Computed values

Within r2SCAN, cobaltic oxide (Co2O3) [No. 63] (remark: not the ground state) is found to have a theoretical band-gap energy of 0.00 eV. When Co2O3 (phase not stated) is measured, the band gap is 1.8 eV (approximate value).
UGeO4 [No. 141] was studied in PBEsol+U, where its maximum spin magnetic moment on a single atom equals 1.690 μB.
Within PBEsol, Ga4SbN3 [No. 186] is found to have a cell volume per atom of 14.9 Å3/atom.
Ti3Te [Pm-3n] was studied in PBEsol, where its electronic DOS in a window of about ±0.2 eV centered on the Fermi energy equals 1.487 states/eV per atom.
Pd4Ni3Sn2 [C2/m] was studied in HSE06, where its cell volume per atom equals 14.4 Å3/atom.
L12 ZrIr3 [No. 221] was studied in r2SCAN, where its electronic DOS in a window of about ±0.2 eV centered on the Fermi energy equals 0.658 states/eV per atom, its ⟨vF⟩ equals 5.239 10⁵ m/s, its arithmetic mean of the Voigt and Reuss shear moduli equals 164.4 GPa, its Hill-averaged Young's modulus equals 415.0 GPa, its elastic tensor component C11 equals 440.1 GPa and its elastic tensor component C12 equals 216.3 GPa.
Within vdW-DF-cx, SrAg2S2 [No. 141] is found to have a me* of 0.41 m0.
Within r2SCAN, TiMoTaO6 [P-31c] (-3% uniaxial strain along [11-20]) is found to have a cell volume per atom of 11.2 Å3/atom.
laitakarite (Bi4Se3) (-1% (10-10) biaxial strain) was studied in CHGNet 0.3.0+D3(BJ) (machine-learned potential), where its energy difference ΔE with respect to the unstrained lattice equals -0.340 meV atom⁻¹ and its average in-plane stress (tensile positive) equals 0.281 GPa.
Within HLE16, C6H14Se5 [No. 5] (at 3 GPa) (remark: doubtful) is found to have a hole effective mass (harmonic mean over directions) of 1.846 m0.
copper peroxide (CuO2) [No. 136] was studied in r2SCAN+rVV10 (remark: doubtful: it includes the strain energy of another functional's geometry), where its energy difference ΔE with respect to the Cmcm phase equals -91.67 meV atom⁻¹.
BaSi4O9 [No. 5] (constrained to the PbSi4O9 lattice) was studied in HSE06, where its theoretical band-gap energy equals 6.51 eV.